Calculated properties

LDA (VWN) predicts that SbAsSSe₂ [#8] (remark: doubtful: it includes the strain energy of another functional's geometry) has a Sb₂SSe₂–As₂SSe₂ mixing energy (R-3m endmembers as reference) of 17.85 meV per atom. HSE06+D3(BJ) predicts that SbAs₅S₃Se₆ [#8] (remark: doubtful: it includes the strain energy of another functional's geometry) has a Sb₂SSe₂–As₂SSe₂ mixing energy (R-3m endmembers as reference) of 5.037 meV per atom.